First-principles data

At the r2SCAN+D3(BJ) level, S substituting for As in Ba4AsSe2Cl (P2/m) (1 in 4) shows a theoretical widest band gap in the vicinity of the Fermi level of 0.684 eV and a theoretical energy of the lowest unoccupied state relative to the highest occupied state of 0.000 eV.

At the vdW-DF2 level, the (010) surface of Ni2Cu13 (P-1) (10.7 Å film) shows a work function Φ of 4.71 eV.

At the r2SCAN50 level, Al substituting for Bi in SrBi2O6 (P-31m) (1 in 6) shows a theoretical energy of the lowest unoccupied state relative to the highest occupied state of 2.576 eV, a cell spin magnetic moment of 2 μ_B and a largest local spin magnetic moment μ_spin of 0.348 μ_B.

According to r2SCAN+SOC, a (110)-oriented AgSc₄Zn₅ surface (P4/mmm, #123) (film 9.3 angstroms in thickness) has a work function Φ of 3.86 eV.

According to DFT-LDA, a (100)-oriented AsBaGaRh₂ surface (I4mm, #107) (film 8.4 angstroms in thickness) has a near-Fermi-level density of states (DOS, window half-width ≈ 0.2 eV) of 0.578 states/eV per atom.

At the HSE level, Ru substituting for Ir (site 3 of 4) in V2IrCoGe2 (Pm) (1 in 8) (remark: doubtful: it includes the strain energy of another functional's geometry) shows a substitutional energy of 1.46 eV.

At the r²SCAN level, the (11-20) surface of LaY4Se5 (R-3m) (8.1 Å film) shows an average nearest-neighbour interatomic distance of 2.838 Å, a geometric slab thickness excluding atomic radii of 6.438 Å and a separation of the closest pair of atoms of 2.752 Å.

According to r²SCAN, a neutral Sn-on-Mn antisite in CuMnSnSe4 (Imma) (28-atom cell) has a near-Fermi-level density of states (DOS, window half-width ≈ 0.4 eV) of 0.277 states/eV per atom, a spin polarization near the Fermi level of 17.60 %, a cell spin magnetic moment of 9.484 μ_B and a largest local spin magnetic moment μ_spin of 4.073 μ_B.

According to SevenNet-l3i5 (machine-learned potential), a neutral V_Cu center (site 3 of 3) in AuCu₆Sn₅ (P6̄m2, #187) (36-atom simulation cell, with respect to the elemental phases) has a formation enthalpy of 0.16 eV.

According to GGA-PBEsol, the (010) surface of Li2S (Pnma) (9.4 Å film) has a theoretical smallest direct gap of 3.116 eV.

At the r2SCAN+D3(BJ) level, Sb substituting for Ta in TaSnS4 (P21/m) (1 in 4) shows a lattice parameter a of 5.835 Å, a unit-cell edge length b of 3.605 Å, a unit-cell edge length c of 12.64 Å, a mean dopant-site bond length (CN = 6) of 2.623 Å and a relative change in mean atomic volume of 3.884 %.

At the HSE level, a (101)-oriented Ge₃Ti₄V surface (I4/mcm, #140) (film 11.1 angstroms in thickness) (remark: doubtful: it includes the strain energy of another functional's geometry) shows an E_surf of 2.06 J/m^2.